formula & case & functional & remark & result \\
\hline
the gas-phase dissociative ionization e⁻ + Ti(NMe2)2(OH) → Ti(NMe2)(OH) + NMe2⁺ + 2 e⁻ & - & ωB97M-V//ωB97X-D3(BJ) & not checked against measurements; a ground state's spin is unsure; the ion is taken intact, though it has a lower isomer & thermochemical threshold energy at 0 K 12.33 eV \\
CHF$_3$ on the dehydroxylated, siloxane-bridged α-quartz SiO$_2$(0001) surface & adsorbed without dissociation, 0.70/nm² & ωB97M-V//r²SCAN+rVV10 & not checked against measurements & adsorption energy (negative if bound) -0.26 eV \\
Y-doped polar orthorhombic HfO$_2$ (Pca2₁) with Y on 12.5% of cation sites and charge-compensating vacancies on 3.12% of O sites & (001) thin film under 0% epitaxial strain, equal biaxial, one Hf$_{28}$Y$_4$O$_{62}$ SQS supercell, single-domain, Cartesian 1 along the longest lattice vector of the polar cell, 3 along +P with fluorite as the zero of polarization & r²SCAN+rVV10 & not checked against measurements & piezoelectric constant e33 -0.79 C/m²; piezoelectric constant e31 -0.26 C/m²; piezoelectric constant e32 -1.06 C/m²; piezoelectric constant e15 0.18 C/m²; piezoelectric constant e24 0.63 C/m² \\
monoclinic (P21/c) ZrO2 with Tm on 18.8% of the cation sites and compensating vacancies on 4.69% of the O sites & stress-free, one quasi-random Zr26Tm6O61 cell & r²SCAN+rVV10 & the monoclinic phase is strongly distorted & density 6.362 g/cm³; effective polar phonon frequency 322 cm-1 \\
the reaction Al(CH3)* + H* → Al* + CH4* on Al-terminated Al3Ti(110) & - & rev-vdW-DF2 & this method missed its lab check; a lower path, on which other bonds change too, may exist & activation barrier from the separately adsorbed reactants 1.83 eV \\
charge-compensated La/Al co-doped polar orthorhombic HfO$_2$ (Pca2_1) with La on 3.12% and Al on 3.12% of cation sites and vacancies on 1.56% of O sites & unstressed, one Hf$_{30}$LaAlO$_{63}$ special quasi-random structure, single-domain, long axis labelled 1, positive 3 along the polarization relative to the fluorite parent phase & r²SCAN+rVV10 & not checked against measurements & piezoelectric constant e33 -1.59 C/m²; piezoelectric constant e31 -1.41 C/m²; piezoelectric constant e32 -1.59 C/m²; piezoelectric constant e15 -0.22 C/m²; piezoelectric constant e24 0.49 C/m² \\
gas-phase negative ion formation via e⁻ + InH(OH) → In(OH)⁻ + H & - & CCSD(T)//ωB97X-D3(BJ) & not checked against measurements & thermochemical threshold energy at 0 K 0.74 eV \\
amorphous Al2O3 with 7.2 OH per nm² & MoO2Cl2 adsorbed on a full inhibitor layer of HCOOH (bound by HCOOH + OH* → CHO2* + H2O; 4.5 per nm²), less one molecule per cell,, 1.11 nm² cell & transition-state theory on optB88-vdW//r²SCAN+rVV10 & not checked against measurements; one patch of a glass that a learned potential made; the slab has a lower form; with estimated vibrations & Arrhenius activation energy of molecular desorption (400 °C) 0.79 eV; log10 of the rate constant of molecular desorption in s⁻¹ (250 °C) 9.6; log10 of the rate constant of molecular desorption in s⁻¹ (400 °C) 11.3; log10 of the rate constant of molecular desorption in s⁻¹ (550 °C) 12.4 \\
zero-bias MIM junction of FE ZrO$_2$(001) (Pca2_1) with W(110) on both sides & 4 cation layers thick, bcc W strained to match the film, single domain with abrupt interfaces, polarization relative to cubic fluorite & r²SCAN+rVV10 & not checked against measurements; rough, as the film has no bulk-like middle & out-of-plane polarization in the film's middle as a share of the bulk's 108 % \\
gaseous C3F8 & name: octafluoropropane & ωB97M-V//ωB97X-D3(BJ) & not checked against measurements; the ion is at best metastable & adiabatic electron affinity (the anion is much stretched) -0.12 eV; anion vertical detachment energy (the anion is much stretched) 3.10 eV \\
ZB GaAs & Fe$_{Ga}$, charge state 0, 5 unpaired spins & r²SCAN + T-matrix and Boltzmann transport & this method missed its lab check; leaves out scattering by the defect's spin or reorientation; the change in the bonds probably reaches beyond the atoms calculated & lattice thermal conductivity at 300 K (1e17 defects/cm³) 42.6 W/(m K); lattice thermal conductivity at 300 K (1e18 defects/cm³) 42.5 W/(m K); lattice thermal conductivity at 300 K (1e19 defects/cm³) 41.7 W/(m K); lattice thermal conductivity at 300 K (1e20 defects/cm³) 36.0 W/(m K); lattice thermal conductivity at 300 K (1e21 defects/cm³) 19.7 W/(m K) \\
isolated neutral Si–Sb atom pair & lowest electronic state found, head-on collision, vs. center-of-mass energy & scalar-relativistic ωB97M-V & not checked against measurements & distance of closest approach (at 1 eV) 1.815 Å; distance of closest approach (at 3 eV) 1.733 Å; distance of closest approach (at 10 eV) 1.566 Å; distance of closest approach (at 30 eV) 1.333 Å; distance of closest approach (at 100 eV) 1.036 Å; distance of closest approach (at 300 eV) 0.796 Å \\
gaseous HfF4(NHMe2) & name: (dimethylamine)tetrafluorohafnium & PBE0-D3(BJ)//ωB97X-D3(BJ) & not checked against measurements; the ion is at best metastable; a dipole-bound anion wouldn't show in this basis & adiabatic electron affinity -0.26 eV \\
the first intermediate in the aqueous cleavage of the Si-O bond of SiF3-OSi(CH3)3 (a cluster model of a silylated oxide or low-k film) by water & 3 further explicit waters, in pure water, associative path; at this point: adduct & ωB97M-V/SMD//B3LYP-D4 & - & Si-O Wiberg bond order (bond to the leaving group) 0.64; intrinsic atomic orbital charge on the central Si 1.96 e; intrinsic atomic orbital charge on the leaving O -1.03 e \\
N dangling bond (backed by two Si) near the interface of nitrided SiO2 on Si0.75Ge0.25(110) strained to Si & 0.2 Å into the Si0.75Ge0.25 from interface 2, Fermi level at the VBM of Si0.75Ge0.25, against H2 molecules & r2SCAN & one site in one model; the defect moves or rebonds away from this site; not checked against measurements & formation energy from the H-passivated site (charge +1) 0.91 eV; formation energy from the H-passivated site (charge 0) 1.04 eV \\
amorphous InGaZnO4 of low density (4.75 g/cm³) & Ga atom (bonded to 4 O; 3.49 Å from the defect) at an O vacancy holding one H (charge +1; as H on metal; the missing O was bonded to 2 In, 1 Ga and 1 Zn; nearest metals Ga at 2.0 Å, In at 2.0 Å, In at 2.5 Å, Zn at 2.8 Å and Zn at 3.5 Å) & LAK on r²SCAN geometries & such values missed their lab check; a learned potential made the glass & quadrupole coupling C_Q of ⁷¹Ga -18.8 MHz \\
reaction AlCl(NiPr$_2$)(g) + e⁻ → AlCl⁻(g) + NiPr$_2$(g) & - & r²SCAN-D4//ωB97X-D3(BJ) & not checked against measurements & thermochemical threshold energy at 0 K 1.63 eV \\
gas-phase reaction Mo(NEtMe)6 → Mo(NHMe)(NEtMe)5 + C2H4 & - & ωB97M-V//PBE0-D3(BJ) & not checked against measurements; spin-contaminated & activation enthalpy at 298 K (one step) 262.9 kJ/mol; Gibbs energy of activation at 298 K and 1 bar (one step) 262 kJ/mol; Gibbs energy of activation at 500 K and 1 bar (one step) 261 kJ/mol; Gibbs energy of activation at 700 K and 1 bar (one step) 259 kJ/mol \\
Ge DB backed by three Ge atoms near the Ge(001)/GeO$_2$ interface & 1.4 Å on the germanium side of interface no. 2 & HSE06 & one site in one model & net spin moment (charge state 0) 1 μB; length of the Ge atom's shortest bond, to Ge (charge state 0) 2.491 Å; intrinsic atomic orbital (IAO) charge of the Ge atom (charge state 0) 0.12 e; largest Hirshfeld spin of one atom, on Ge (charge state 0) 0.46 μB \\
pyrrole adsorbed on Si0.5Ge0.5(100)-(2×1), with one H on each dimer atom & adsorbed without dissociation, 0.82/nm² & ωB97M-V//r²SCAN+rVV10 & not checked against measurements; one random arrangement of the alloy & adsorption energy (negative if bound) -0.37 eV \\
an isolated pair of neutral Zn and Os atoms & lowest electronic state found, relative to the separate atoms & scalar-relativistic CCSD(T) & not checked against measurements; lacks spin-orbit coupling, which matters here & interaction energy (1 Å apart) 166.1 eV; interaction energy (1.1 Å apart) 103.8 eV; interaction energy (1.2 Å apart) 65.81 eV; interaction energy (1.3 Å apart) 42.37 eV; interaction energy (1.4 Å apart) 27.72 eV; interaction energy (1.5 Å apart) 18.04 eV \\
pristine W(110) & tetrakis(ethylmethylamido)hafnium adsorbed on a full inhibitor layer of aniline (bound by aniline → C6H6N* + ½ H2; 2.0 per nm²), simulation cell cross-section 1.48 nm² & rev-vdW-DF2//r²SCAN+rVV10 & not checked against measurements & molecular adsorption energy (negative if bound) -0.98 eV \\
perovskite SrHfO3 with 1 Nb for Hf and 1 N for O in 8 formula units & lowest arrangement found, stress-free, space group P1 & r²SCAN+rVV10 & not checked against measurements & share of O in the valence band edge 0.47; share of N in the valence band edge 0.37; share of Nb in the valence band edge 0.10; share of Hf in the valence band edge 0.05; share of Nb in the conduction band edge 0.58; share of Hf in the conduction band edge 0.27 \\
dissociative ionization of gaseous Fe(CO)$_4$(NH$_3$) to Fe(CO)$_4$⁺ + NH$_3$ + 2e⁻ by electron impact & - & ωB97M-V//ωB97X-D3(BJ) & not checked against measurements; far from the other functionals; the double hybrid and the other functionals disagree; a ground state's spin is unsure & thermochemical threshold energy at 0 K 7.83 eV \\